Simulation summary

formula; space group; system; theory; remark; result
N on O's site near the interface of amorphous SiO2 on amorphous InGaZnO4; -; 0.8 Å into the amorphous InGaZnO4 from interface 1, at a site bonded to 1 Ga + 1 In + 1 Si, Fermi level at the VBM of amorphous InGaZnO4, against N2 molecules and O2 molecules; r2SCAN meta-GGA; "one site in one model; includes a wider rearrangement of the stack; not converged with the cell's size; an unsure charge correction; not checked against measurements"; "defect formation energy in charge state +5 -1.97 eV; defect formation energy in charge state +4 0.04 eV"
clean Si(001)-2×1 with one As atom just underneath the site; -; reaction SiH2Cl2(g) → SiHCl2* + H* (dissociative adsorption) at the two atoms of one dimer (bare Si and bare Si), 2.36 nm² surface cell; transition-state theory on r²SCAN+rVV10; this method missed its lab check on barriers; "common logarithm of the rate constant in s⁻¹ for the adsorbed reactant to cross the barrier at 800 °C 10.2; common logarithm of the rate constant in s⁻¹ for the adsorbed reactant to cross the barrier at 1000 °C 10.5"
bare anatase TiO2(101); -; Zr atom (bonded to 4 Cl, and to 3 O of the surface) of intact adsorbed ZrCl4, coverage 0.86 per nm²; r²SCAN ΔSCF on r²SCAN+rVV10 geometries; "not checked against measurements; less sure for a transition metal in a compound"; "Zr 3d5/2 chemical shift referenced to the zirconium atom bonded to 4 Cl in the free ZrCl4 molecule -1.71 eV; Zr 3d5/2 CLS in the initial-state approximation, relative to Zr bonded to 4 Cl in an isolated ZrCl4 molecule -0.27 eV; final-state relaxation contribution to the Zr 3d5/2 chemical shift from zirconium bonded to 4 chlorine atoms in the free ZrCl4 molecule -1.44 eV"
adsorbate-free AlN(10-10); -; etch step SOCl2(g) → Cl (on 1 Al) + SOCl (on 1 Al and 1 N), with the surface's Al-N formed, and Al-N parted (SOCl2 breaking its S-Cl bond), 0.93 nm² surface cell; r²SCAN+rVV10; crowded by its periodic images; "pre-reaction highest occupied energy level of the slab with respect to vacuum -5.84 eV; vacuum-referenced lowest unoccupied eigenvalue of the slab prior to the step -2.73 eV"
amorphous indium zinc oxide with an atomic In:Zn ratio of 1:1; -; "O atom (bonded to 1 In and 2 Zn; 2.67 Å from the defect) at interstitial H (charge -1; as H on metal; nearest metals Zn at 1.6 Å, In at 2.0 Å, In at 2.7 Å, Zn at 2.7 Å and Zn at 2.8 Å)"; HSE06 on r²SCAN geometries; "such values missed their lab check; a learned potential made the glass; usually not the lowest form at this charge; includes a lasting rearrangement of the glass"; ¹⁷O C_Q 5.61 MHz
atomic H adsorbed on Si-terminated tetragonal MoSi2(112) precovered with 3.6 (Cp) per nm²; -; 1.65 nm² cell; rev-vdW-DF2; the search may have missed a lower arrangement of the layer; nearest surface Mo distance from adsorbate H 1.75 Å
gaseous BOCl2; -; name: dichlorooxoboron; G0W0@ωB97X-D3(BJ)//ωB97X-D3(BJ); not checked against measurements; "EB of occupied level 7 (numbered from the HOMO, degenerate levels grouped) 14.2 eV; EB of occupied level 8 (numbered from the HOMO, degenerate levels grouped) 15.0 eV; EB of occupied level 9 (numbered from the HOMO, degenerate levels grouped) 15.4 eV; EB of occupied level 10 (numbered from the HOMO, degenerate levels grouped) 15.6 eV; EB of occupied level 11 (numbered from the HOMO, degenerate levels grouped) 15.9 eV; EB of occupied level 12 (numbered from the HOMO, degenerate levels grouped) 16.4 eV"
amorphous In-Ga-Zn oxide (In:Ga:Zn = 3:2:1); -; "Zn atom (bonded to 4 O; 3.80 Å from the defect) at an O vacancy holding two H (charge +2; as one H on metal and a hydroxyl; the missing O was bonded to 1 In, 1 Ga and 1 Zn; nearest metals Zn at 1.9 Å, Ga at 1.9 Å, In at 2.3 Å, Ga at 3.3 Å and In at 3.7 Å)"; r2SCAN meta-GGA; "such values missed their lab check; a learned potential made the glass"; "⁶⁷Zn quadrupole coupling constant (C_Q) -18.4 MHz; EFG asymmetry parameter η 0.86"
amorphous indium gallium oxide with an atomic In:Ga ratio of 1:5; -; "Ga atom (bonded to 4 O; 3.42 Å from the defect) at interstitial H (charge +1; as a hydroxyl; nearest metals Ga at 2.5 Å, Ga at 2.6 Å, In at 2.8 Å, Ga at 2.8 Å and In at 2.9 Å)"; LAK on r²SCAN geometries; "such values missed their lab check; a learned potential made the glass"; quadrupole interaction constant C_Q of the ⁷¹Ga nucleus -11.7 MHz
Ge(111) with a full top-site Cl termination (one Cl per top Ge atom) after adsorbing 6.4 Cl per nm²; -; 1.25 nm² surface cell; r²SCAN+rVV10; a rebuilt layer, which a real surface needn't reach; total number of ruptured back bonds in the cell 18
germanium at the coincidence-lattice interface of copper (111) with the tantalum-terminated (0001) face of WC-type TaN; -; solute replacing the most compressed Cu atom, one per 0.66 nm², 4:3 surface-cell coincidence, 30° rotation, strain on TaN -0.6% and -0.6%; r2SCAN meta-GGA; "not checked against measurements; an idealized interface, with no sites tried inside the TaN"; segregation energy relative to a substitutional site in bulk Cu (negative = favorable segregation) -0.05 eV
cubic Y2O3; -; Ge–vacancy defect pair (GeY–VO), charge state -1, at the Y site coordinated by 6 O at 2.25–2.33 Å; r2SCAN meta-GGA; such values missed their lab check, which had only other elements; "Y 3d initial-state CLS (binding-energy scale, perfect-crystal reference) of one atom at a distance of 4.2 Å from the defect centre -0.51 eV; Y 3d initial-state CLS (binding-energy scale, perfect-crystal reference) of one atom at a distance of 5.1 Å from the defect centre -0.46 eV"
Si(111) with a full top-site F termination (one F per top Si atom) after adsorbing 5.2 F per nm²; -; removal of one surface atom as SiF3(g), 1.15 nm² surface cell; HSE06//r²SCAN+rVV10; "not checked against measurements; a rebuilt layer, which a real surface needn't reach; an upper bound"; E_removal (easiest site found, any ligands from the surface) 2.93 eV
MoS2, 6 layers, stacking sequence AbA/BcB/CaC/AbA/CaC/BcB; -; stacking sequence read from the bottom up, capital letters denote anions; HSE06 on r²SCAN+rVV10 geometries; not checked against measurements; "difference in mean electrostatic potential at the atomic sites (layer 2 minus layer 1, counted from the bottom) -43.2 mV; difference in mean electrostatic potential at the atomic sites (layer 3 minus layer 2, counted from the bottom) -51.3 mV; difference in mean electrostatic potential at the atomic sites (layer 4 minus layer 3, counted from the bottom) -50.7 mV; difference in mean electrostatic potential at the atomic sites (layer 5 minus layer 4, counted from the bottom) 50.1 mV; difference in mean electrostatic potential at the atomic sites (layer 6 minus layer 5, counted from the bottom) 43.1 mV"
ZrSiO4; I41/amd; interstitial Ti; r2SCAN meta-GGA; -; "closest titanium–oxygen distance, charge state +4 1.75 Å; closest titanium–oxygen distance, charge state +3 1.97 Å; closest titanium–oxygen distance, charge state +2 2.04 Å; closest titanium–oxygen distance, charge state -1 2.01 Å; closest titanium–oxygen distance, charge state -2 2.04 Å"
As on Ga's site near the interface of HfO2 on GaAs(110); -; 1.1 Å into the GaAs from interface 2, the lower (110) face of GaAs against HfO2, at a site bonded to 3 As + 1 O; r2SCAN meta-GGA; "one site in one model; one charge is only metastable; includes a wider rearrangement of the stack; the defect moves or rebonds away from this site; not converged with the cell's size; the same calculation in HSE06 missed its lab check"; "trap energy ET − EV for the -2/-3 transition, with respect to the GaAs valence band 1.17 eV; trap energy ET − EV for the -2/-4 transition, with respect to the GaAs valence band 1.20 eV; trap energy ET − EV for the -3/-4 transition, with respect to the GaAs valence band 1.22 eV"
gas-phase reaction RuCl4 + H2O2 → Ru(OOH)Cl3 + HCl; -; -; PBE0-D3(BJ)//ωB97X-D3(BJ); "the same calculation in ωB97M-V missed its lab check on activation energies; a ground state's spin is unsure; spin-contaminated; part of the path wasn't followed, so the barrier may be higher"; enthalpic barrier at 298 K from infinitely separated reactants along the singlet reaction path 11.9 kJ/mol
the aqueous cleavage of the Si-N bond of Si(NH2)2(OH)-NHSiH3 (a cluster model of silicon nitride) by OH⁻; -; 4 further explicit waters, etchant at 1 mol/L, associative path; LC-ωPBE-D3(BJ)/SMD//B3LYP-D4; this method missed its lab check; "G_rel of the 4th intermediate (adduct, 25 °C, separated reactants as reference) 25.9 kJ/mol; ΔG(INT5, adduct) at 25 °C relative to separated reactants 28.9 kJ/mol; Gibbs free energy of TS6 (Si-N bond cleavage) relative to the separated reactants at 25 °C 30.6 kJ/mol; Gibbs free energy of the product complex relative to the separated reactants at 25 °C -22.3 kJ/mol"
clean (110) surface of InP; -; reaction MeOH → OMe* + H* (dissociative adsorption), 1.47 nm² surface cell; transition-state theory on RPBE//r²SCAN+rVV10; r2SCAN+rVV10 missed its lab check on barriers; "common logarithm of the rate constant in s⁻¹ for the adsorbed reactant to cross the barrier at 300 °C 2.0; common logarithm of the rate constant in s⁻¹ for the adsorbed reactant to cross the barrier at 400 °C 3.6"
orthorhombic NiSi; Pnma; V_Si–C complex, C adjacent to 5 Ni; r2SCAN meta-GGA; -; "C LVM energy (lowest of 3 modes, fixed host) 28 meV; intermediate ħω of the three localized C modes in a rigid host lattice 51 meV; highest vibrational mode energy ħω of C (host atoms fixed) 66 meV"
vacancy-compensated Eu-doped Pca2₁ ZrO2, Eu on 6.25% of cation sites and vacancies on 1.56% of O sites; -; σ = 0, one Zr30Eu2O63 SQS supercell, coherent polarization reversal with polar/spacer layer exchange; r²SCAN+rVV10; -; "mean anion displacement relative to the cations 0.521 Å; mean effective charge of an anion over its switching displacement -1.99 e"
cubic Pd; Fm-3m; pure shear stress on the (111) plane in the [-1-12] direction; RPBE; "not checked against measurements; in r2SCAN an instability sets in before the peak"; γ_eng at τ_peak 28 %
bare β-Ga2O3 (010) surface; -; O atom (bonded to C, and to 2 Ga of the surface) of intact adsorbed acetic acid, coverage 0.73 × 10¹⁴ cm⁻²; r²SCAN on r²SCAN+rVV10 geometries; "the surface is metastable, as it has a lower form; at best metastable, as a reacted form is lower; a bond of the surface opens"; "Bader charge on O in the ground state -1.23 e; Bader charge on O in the core-hole state, including the charge of the hole -0.74 e; gain in QTAIM electron population of the adsorbate due to the core hole (exaggerates the charge transfer) 0.38"
Al(iPr-amd)Cl2 adsorbed on Al/Cu-terminated θ-CuAl2(101); -; iPr-amd: N,N'-diisopropylacetamidinate; optB88-vdW//rev-vdW-DF2; the same calculation in rev-vdW-DF2 missed its lab check on binding energies; "harmonic ΔG_ads at 200 °C, 10 Pa 0.32 eV; harmonic ΔG_ads at 300 °C, 10 Pa 0.63 eV; harmonic ΔG_ads at 400 °C, 10 Pa 0.95 eV"